Q: What does r2SCAN+rVV10//rev-vdW-DF2 give for the reaction Ru(CH2CHCH2)2(cod)* + O* → Ru(CH2CHCH2)2* + cyclo[CH(O)CH2CH2CHCHCH2CH2CH]* on Ru(0001) precovered with 7.5 O per nm² (1.59 nm² cell, cod: 1,5-cyclooctadiene) (remark: the same calculation in rev-vdW-DF2 missed its lab check on clean surfaces' barriers; only an estimate, as no saddle converged)?
A: The energy barrier measured from the isolated adsorbed reactants is 3.64 eV.

Task: estimate the rev-vdW-DF2//r2SCAN+rVV10 result for the etch step CH3F(g) → CH3 (on 1 O) + F (on 1 Al), with the surface's O-Al and O-Al formed, and O-Al parted (CH3F breaking its C-F bond) on amorphous Al$_{2}$O$_{3}$ (bare surface) (1.11 nm² slab model) (remark: not checked against measurements; one patch of a glass that a learned potential made).
Answer: activation energy E$_{a}$ with respect to the adsorbed reactant state 0.94 eV, E$_{TS}$ (relative to separated reactants) 0.12 eV and reverse activation barrier 2.15 eV

Task: estimate the r2SCAN on r2SCAN+rVV10 geometries result for the adsorbed product of the step OH* + MeOH → OMe* + H2O on hydroxylated bixbyite In2O3(111), with 3.4 bridging OH per nm² (coverage 0.56 per nm²) (remark: the product may have lower forms).
Answer: change in vacuum level on adsorption (after minus before) 0.09 eV

Task: estimate the r2SCAN+rVV10//rev-vdW-DF2 result for the reaction 1/2 [ScCl3]2(g) + 5/2 SiH2I2(g) → ScSi(s) + 3/2 SiCl2(g) + 5/2 H2(g) + 5 I(g) (remark: this method missed its lab check, putting depositions too far uphill).
Answer: ZPE-uncorrected reaction energy (electronic energies only) 12.73 eV, free energy change of the reaction at 200 °C, 1 bar of each gas 9.58 eV, free energy change of the reaction at 300 °C, 1 bar of each gas 8.95 eV and free energy change of the reaction at 400 °C, 1 bar of each gas 8.32 eV